Computed values

compound	symmetry	theory	energy of formation [eV per atom]	lab value
TiP<sub>3</sub>N<sub>6</sub>	C2/c	r²SCAN+rVV10	-0.77	-
SnIrZr<sub>2</sub>	Amm2	r2SCAN	-0.69	-
Sr2InAlO5	Pnma	r2SCAN	-2.76	-
InGa3Sb4	I-43m	r²SCAN+rVV10	-0.20	-
wurtzite cadmium(II) oxide	P6<sub>3</sub>mc	r2SCAN	-1.18	CdO (fcc, Fm-3m): formation enthalpy = -258.2 kJ/mol (298 K)
Fe<sub>2</sub>Zn<sub>3</sub>SiS<sub>8</sub>	Pc	r2SCAN	-0.74	-
Ge3MoO6	Pmn21	r²SCAN+U	-1.67	-
Ti<sub>5</sub>Ge	P2<sub>1</sub>/m	r2SCAN	-0.29	-
WZrSe<sub>4</sub>	P312	r²SCAN+rVV10	-1.08	-
FePTe	P2<sub>1</sub>/c	r2SCAN	-0.23	-
TiSi<sub>2</sub>O<sub>5</sub>	P1	r²SCAN+U	-2.97	-
Sr2Ti2AsF5	P4/nmm	r²SCAN+U	-3.08	-